First-principles data

With r²SCAN+rVV10 with independent particles and r²SCAN+rVV10's gap, where absorption reaches 1 per μm, we obtain for Tl$_{2}$SBr$_{6}$ [Fm$\bar{3}$m, No. 225] (remark: by direct transitions alone, 0.36 eV above the indirect gap) a photon energy at α = 1 × 10⁴ cm⁻¹ of 1.74 eV. With r²SCAN+rVV10, we obtain for the zirconium bismuth antimonide Zr$_{3}$Bi$_{2}$Sb [Cmcm, No. 63] a theoretical density of 9.20 g/cm3, a signed distance to the hull of all other phases (positive above) of -9 meV/atom, a cohesive energy (E$_{coh}$) of 4.94 eV/atom and an electronic DOS g(E$_{F}$) of 0.56 per eV per atom. With PBEsol, we obtain for Cs$_{2}$Sr$_{2}$(CO$_{3}$)$_{3}$ [I2$_{1}$3, No. 199] a magnetic moment of 0.0 μB per atom. With r2SCAN, we obtain for ScZr$_{2}$Co$_{3}$ intermetallic [P$\bar{3}$m1, No. 164] a minimum ħω_p over polarizations of 4.46 eV and an avg. imaginary dielectric constant from band-to-band transitions (800–2500 nm) of 12.7. Calculations on BiTaOF6 [P21/m] with r2SCAN yield a calculated band gap of 4.9 eV. With r²SCAN+D4, we obtain for LuCdCI [P$\bar{3}$m1, No. 164] a calculated minimum direct energy gap of 1.46 eV. With r²SCAN, averaged at 300 K, we obtain for NaTiON [Pmmn, No. 59] an average hole effective mass of 0.64 m0. Calculations on the barium magnesium aluminum nitride BaMg$_{2}$Al$_{2}$N$_{4}$ [C2/m, No. 12] with r2SCAN yield an average volume per atom of 13 Å^3/atom. Calculations on Ba3AsBr3 [Pmmm] with r²SCAN+rVV10 yield a magnetic moment of 0.0 μB per atom. With r²SCAN+rVV10, we obtain for Au1 I1 Te2 [Pmma] an E$_{form}$ of -0.1 eV/atom. Calculations on L12 Pt$_{3}$Cd with r2SCAN yield a magnetic moment of 0.0 μB per atom. With PBEsol, we obtain for SrCa$_{6}$MgPd$_{2}$ intermetallic [Fm$\bar{3}$m, No. 225] a theoretical density of 2.68 g/cm3 and an electronic DOS g(E$_{F}$) of 0.67 per eV per atom.